DFT results

r2SCAN+rVV10 predicts that the reaction Zn-O + HF → Zn-F + H-O of one molecule with one Zn-O bond in amorphous Zn2SiO4 (at one 1.95 Å bond picked as typical, with the attacked Zn bonded to 4 O, and the leaving O to 1 Si and 2 Zn at angles of 109° and 135° to the bond, at the transition state) (remark: a learned potential made the glass; other bonds change too; the attacked bond doesn't fully break; a higher saddle may lie on the way) has a separation between the Zn under attack and the departing O of 2.51 Å, a distance from the molecule-derived F to the attacked Zn site of 2.44 Å, a separation of the migrating hydrogen from the molecule-derived fluorine of 1.35 Å and a distance between the leaving-group oxygen and the transferring hydrogen of 1.03 Å.

r2SCAN+rVV10 gives the reaction Zn-O + NH3 → Zn-NH2 + H-O of one molecule with one Zn-O bond in InGaZnO$_4$ in non-crystalline form (at one 1.97 Å bond picked for a low transition state, with the attacked Zn bonded to 5 O, and the leaving O to 2 Zn, 1 Ga and 1 In at angles of 91°, 104° and 148° to the bond, with the molecule beside it, before it reacts) (remark: a learned potential made the glass; other bonds change too) a separation between the Zn under attack and the departing O of 2.03 Å, a distance from the molecule-derived N to the attacked Zn site of 3.18 Å, a separation of the migrating hydrogen from the molecule-derived nitrogen of 1.05 Å and a distance between the leaving-group oxygen and the transferring hydrogen of 1.76 Å.